DFT results

1. GaCu<sub>2</sub>Ni<sub>3</sub> (space group Cmmm, no. 65), (100) face, 11.0 Å film: HSE density of states within about 0.2 eV of the Fermi energy 0.291 states/eV per atom
2. CuNiPdLa<sub>2</sub> (space group P2<sub>1</sub>/m, no. 11), (010) face, 8.3 Å film: GGA-PBEsol density of states within about 0.2 eV of the Fermi energy 0.809 states/eV per atom
3. YSc2Sb3 (space group I4/mmm), (100) surface, 8.4 Å film: r²SCAN density of states within about 0.2 eV of the Fermi energy 0.159 states/eV per atom
4. ZnCu<sub>2</sub>La<sub>3</sub> (space group P4/mmm, no. 123): rev-vdW-DF2 density of states within about 0.2 eV of the Fermi energy 1.142 states/eV per atom